Within r²SCAN on r²SCAN+rVV10 geometries, a surface Ru atom (bonded to 9 Ru, and to Ru of the adsorbate; level with the adsorbate-free surface's top heavy atom; one of 2 alike) beside intact adsorbed RuCp2 on clean Ru(0001) (adsorbate coverage of 0.99 per nm²) (remark: partly dissociated, with a bond stretched by over 18%) is found to have an initial-state Bader charge of Ru (no core hole) of -0.03 e and a Ru Bader charge (core-hole state, incl. hole charge) of -0.33 e.

Within DFT-HSE06, a vacancy–Al defect pair (VIn–AlZn) in IGZO (P2/m, No. 10) (cation-ordered model, 6-fold O-coordinated In site, mean neighbour distance 2.19 Å, spin moment 1 μB at charge -1 and 0 μB at charge -2) (remark: such values missed their lab check) is found to have an effective phonon energy ħΩ in charge state -1, along the -1/-2 configuration coordinate of 27 meV, a Franck–Condon shift dFC in charge state -2, from the geometry of charge state -1 of 1.22 eV, a Huang–Rhys factor on the q = -2 potential energy surface, starting from the q = -1 structure of 33 and an effective phonon energy ħΩ in charge state -2, along the -1/-2 configuration coordinate of 33 meV.

Within r²SCAN+rVV10, the band of the skeletal bend at S bonded to C and three O (the lower in wavenumber of 2 such; 2 modes per cell) at the reacting site after the step OH* + MeSO3H → O3SMe* + H2O on HfO2(-111) (monoclinic, hydroxylated, terminal OH 2.3/nm², bridging OH 2.3/nm²) (cell area 1.3 nm²) (remark: such values missed their lab check in r2SCAN+rVV10; the product may have lower forms) is found to have a harmonic freq. (intensity-weighted avg.) of 388 cm-1 and a harmonic frequency with H replaced by D of 370 cm-1.

An In atom (with a share of the trapped electrons; neighbours O at 2.07, 2.09, 2.18 and 2.40 Å; nearest metal In at 2.66 Å; 2.68 Å from the defect) at interstitial H (charge -1; as a hydroxyl; nearest metals Ga at 2.3 Å, Ga at 2.6 Å, In at 2.6 Å, Ga at 2.6 Å and In at 2.7 Å) in amorphous oxide of In and Ga in the atomic ratio 1:1 was studied in DFT-r2SCAN (remark: a learned potential made the glass; metals trap two of the electrons, and in HSE06 such forms are almost never as stable as charge +1; includes a lasting rearrangement of the glass), where its increase in s-electron count within the atomic sphere relative to the same atom without the defect equals 0.14.

Within DFT-r2SCAN, a vacancy–Y defect pair (VO–YZr) in ordered Hf0.5Zr0.5O2 (Pc, No. 7) (O site, 1 Hf + 2 Zr neighbours at a mean 2.11 Å, net moment 1 μB at charge 0 and 0 μB at charge -1, metastable form at charge -1) (remark: the pair isn't bound at some charges; the host also self-traps holes; such values missed their lab check) is found to have a spectral width of the emission at T = 0 K (h⁺ capture, initial q = -1) of 0.48 eV.

Within PBEsol ΔSCF on r²SCAN+rVV10 geometries, a C atom (bonded to 3 H and Si; one of 3 alike) of intact adsorbed SiMe3(OMe) on pristine (001) facet of C54-type TiSi2 (adsorbate coverage of 0.64 per nm²) (remark: its lab check passed, but had no case like this; the thin slab distorts; the surface is metastable, as it has a lower form; at best metastable, as a reacted form is lower; a bond of the surface opens; the hole is probably overscreened in this small cell) is found to have a C 1s core-level binding energy relative to EF (calibrated against one experimental peak) of 284.89 eV.

Within optB88-vdW//rev-vdW-DF2, the reaction RhF6* → RhF5* + F* on Rh(111) precovered with 9.9 O per nm² (1.01 nm² cell) (remark: the same calculation in rev-vdW-DF2 missed its lab check on clean surfaces' barriers; the barrier may be too high, as the path starts above the reactants' lowest state; the layer rearranges into a higher form than its reference, and a lower one may exist; the search may have missed a lower arrangement of the layer; any barrier to entering the layer is left out; no saddle was found on the path) is found to have an E_max(proposed path) − E(gas-phase reactant) of -1.26 eV.

Within optB86b-vdW on r²SCAN geometries, vacancy-mediated Ti diffusion in tantalum diboride (P6/mmm, No. 191) (occupying the Ta lattice site, associated with a missing Ta atom) (remark: not checked against measurements; activation energies built on it missed their lab check) is found to have an in-plane migration barrier, (001) plane of 6.20 eV, an upper bound on the migration barrier for three-dimensional diffusion of 8.37 eV and a highest transition-state energy among the impurity hops, referenced to the ground-state impurity–vacancy complex of 5.17 eV.

Within HSE06 on r²SCAN geometries, a Zn atom (bonded to 4 O; 3.69 Å from the defect) at interstitial H (charge +1; as a hydroxyl; nearest metals Ga at 2.3 Å, Zn at 2.4 Å, Zn at 2.5 Å, Ga at 2.7 Å and Ga at 2.8 Å) in amorphous oxide of Ga and Zn in the atomic ratio 1:1 (remark: such values missed their lab check; a learned potential made the glass) is found to have a ⁶⁷Zn C_Q of 29.7 MHz.

Within PBE0-D3(BJ)/SMD//B3LYP-D4, neutral Si–Ge bond hydrolysis in SiH2(GeH3)–GeH3 (SiGe cluster model) in water (direct mechanism in pure water, no adduct, 4 extra explicit H2O) (remark: this method missed its lab check; the change with temperature is unreliable; ωB97M-V's barriers for Ge and SiGe are far above those from measured etch rates) is found to have a log10 of the Eyring rate constant per bond (s⁻¹) in pure water at 80 °C of -7.0 and a log10 of the Eyring rate constant per bond (s⁻¹) in pure water at 160 °C of -5.0.

Within r²SCAN with a full core hole, an O atom (of a hydroxyl; neighbours Ga at 1.90 Å (which has 4 O), In at 2.27 Å (6 O), In at 2.35 Å (6 O); H at 0.972 Å; 0.97 Å from the defect) at interstitial H (charge +1; as a hydroxyl; nearest metals Ga at 2.3 Å, In at 2.6 Å, Ga at 2.7 Å, In at 2.9 Å and In at 2.9 Å) in amorphous oxide of In and Ga in the atomic ratio 1:5 (remark: such values missed their lab check; a learned potential made the glass) is found to have an O K-edge XAS onset shift vs. the same atom in the defect-free structure of 2.11 eV and an O K-edge absorption centroid shift relative to the same atom without the defect of 0.97 eV.

The reaction O-H* + Ti(OiPr)4 → O-Ti(OiPr)3* + iPrOH (first ligand exchange) on hydroxylated beta-Ga2O3 (010) surface with 5.8 terminal and 5.8 bridging OH groups per square nanometre (1.37 nm² surface cell) was studied in ωB97M-V//r²SCAN+rVV10 (remark: r2SCAN+rVV10 missed its lab check on barriers; crowded by its periodic images), where its transition-state energy relative to the adsorbed state equals 0.21 eV, its saddle-point energy relative to the separated reactants equals -1.74 eV and its reverse activation energy from the adsorbed products equals 0.21 eV.

Within ωB97X-D3(BJ), gaseous Te(NEt2)(OH)⁺ (doublet, cation of: (diethylamido)(hydroxo)tellurium) (remark: the ion is at best metastable) is found to have a d(Te–N) of 1.957 Å, a d(Te–O) of 1.907 Å and a θ_N-Te-O of 95 °.

the aqueous reaction HOCl + H14Si9 (SMILES [SiH2]1[SiH]2[SiH2][SiH]3[SiH2][SiH]1[SiH2][SiH]3[SiH2]2) → HCl + H14OSi9 (SMILES O[Si]12[SiH2][SiH]3[SiH2][SiH]([SiH2][SiH]1[SiH2]3)[SiH2]2) (in pure water, 1 M undissociated molecules, continuum solvation only) was studied in DLPNO-CCSD(T)/CBS//B3LYP-D4 plus ωB97M-V/SMD solvation (remark: checked against only a few measurements), where its ΔrG(25 °C) equals -313.8 kJ/mol.

polar orthorhombic (Pca21) HfO2 with Ca on 6.25% of the cation sites and Nb on 12.5% of the cation sites (stress-free, one quasi-random Hf26Nb4Ca2O64 cell, lowest unconstrained path found for polarization reversal in 32 formula units) was studied in r²SCAN+rVV10 (remark: not checked against measurements), where its barrier height for polarization switching equals 45.6 meV per formula unit.

Within HSE06//r²SCAN+rVV10, β-phase Si3N4(0001) with 6.0 nm⁻² OH and 6.0 nm⁻² NH, with 4.0 nm⁻² OH exchanged for Br (1.50 nm² surface cell) (remark: the starting surface has a lower form) is found to have a HOMO level of the slab's upper half relative to vacuum of -7.06 eV and a lowest unoccupied state in the upper half of the slab, referenced to the vacuum level of -1.22 eV.

A F–Si defect pair (F_i–Si_C) in 4H-silicon carbide (P63mc, No. 186) (at the h site of C, total magnetic moment 1 μ_B for q = 0 and 0 μ_B for q = -1) was studied in r²SCAN + one-dimensional multiphonon theory with HSE06 coupling (remark: one charge is never the lowest (negative U); from an extrapolated curve; other routes probably dominate; near or past the s-wave limit, so it only shows fast capture; such values missed their lab check badly, and real capture can be far faster), where its direct nonradiative multiphonon hole capture cross section at T = 300 K, initial charge state -1 equals 6.5e-14 cm².

The etch step (*O)2SiF2 + CH3F(g) → (*O)SiF3 + *OCH3 (CH3F breaking the Si-O back bond; once the site has reacted with 1 HF) on amorphous SiO2 with 4.1 F per nm² (at the Si that starts bonded to F at 1.56, F at 1.57, O at 1.60 and O at 1.60 Å, whose 1.60 Å bond breaks, 1.45 nm² cell) was studied in rev-vdW-DF2//r²SCAN+rVV10 (remark: r2SCAN+rVV10 missed its lab check on barriers; one patch of a glass that a learned potential made; one site of one small amorphous model; the surface is metastable, as it has a lower form), where its intrinsic activation barrier (referenced to the adsorbed reactants) equals 2.27 eV, its relative TS energy (separated reactants = 0) equals 1.98 eV, its reverse barrier equals 2.40 eV and its overall reaction barrier, taken as the greatest climb from any state to one after it equals 2.27 eV.

A C atom (in C2H3O2; bonded to 3 H and C) of the adsorbed product of the step OH* + AcOH → OAc* + H2O on hydroxylated wz-ZnO(0001) (5.6 μ-OH nm⁻²) (adsorbate coverage of 0.92 per nm²) was studied in HSE06 ΔSCF on r²SCAN+rVV10 geometries (remark: not checked against measurements; the slab has an unscreened polarization field; the product may have lower forms), where its C 1s binding energy minus that of C bonded to 3 H and C in gaseous AcOH equals -2.75 eV.

Within transition-state theory with Eckart tunneling on r²SCAN-D4//ωB97X-D3(BJ), the vapor-phase protolysis MoO2F2 + CH3CH(CH3)OH -> MoO2(CH3CH(CH3)O)F + HF (remark: the same calculation in ωB97M-V missed its lab check on rates) is found to have a base-10 logarithm of the limiting high-pressure rate constant k∞ in cm³ molecule⁻¹ s⁻¹ at 100 °C of -14.5, a base-10 logarithm of the limiting high-pressure rate constant k∞ in cm³ molecule⁻¹ s⁻¹ at 200 °C of -14.7, a base-10 logarithm of the limiting high-pressure rate constant k∞ in cm³ molecule⁻¹ s⁻¹ at 300 °C of -14.9 and a base-10 logarithm of the limiting high-pressure rate constant k∞ in cm³ molecule⁻¹ s⁻¹ at 400 °C of -14.9.

Within r²SCAN ΔSCF on HSE06 geometries, a P atom (bonded to 1 P at 2.16 Å and 3 In at 2.48 to 2.70 Å; bonded to the added P; 2.4 Å into the InP from the interface) at P on In's site (charge +2; 0.4 Å into the InP from the interface) in a stack of Al2O3 on In-terminated InP(001) (remark: atoms' shifts narrowly missed their lab check; one small model of the interface; includes a wider rearrangement of the stack; atoms move off their sites) is found to have a ΔEB(P 2p) with respect to the mean EB inside the InP without the defect of 1.18 eV.

Within r²SCAN+rVV10, a shorted capacitor of polar (Pca21) Hf0.5Zr0.5O2 (001) between Mo(110) electrodes (8 cation planes thick, ordered alloy, bcc Mo strained to fit the film, abrupt single-domain model, polarization counted from cubic fluorite, with 1/2 H added for each outermost cation at its top interface) (remark: not checked against measurements; such voltages were far off in lab checks, mostly with the wrong sign) is found to have a built-in voltage Vbi (top minus bottom electron barrier, D = 0) of 0.15 V.

S substituting for Cu at the coincidence interface of Al-terminated θ-CuAl2(001) with Ta-terminated WC-type TaN(0001) (one solute atom per 1.08 nm², matched at 3:15 surface cells, rotated by 15°, TaN strained by 0.1% and -3.7%) was studied in DFT-PBEsol (remark: the same calculation in r2SCAN missed its lab check; an idealized interface, with no sites tried inside the TaN; the fracture surfaces are metastable; may depend strongly on the coverage; the conductor would break within itself first), where its Rice-Wang change in work of separation per solute atom, solute on the CuAl2 fracture surface (negative if embrittling) equals -1.86 eV.

Within HSE06 ΔSCF on r²SCAN geometries, a Li–Be defect pair (Li_i–Be_Ga) in zinc-blende gallium arsenide (F-43m, No. 216) (charge 0, atom: As with 1 Be at 2.35 Å, 3 Ga at 2.46 to 2.49 Å and 1 Li at 2.68 Å, 2.3 Å from the defect) (remark: such values missed their lab check; one k-point can split like atoms by about 0.3 eV) is found to have a binding-energy shift of the As 3d photoemission peak from its position in the defect-free material of -0.09 eV.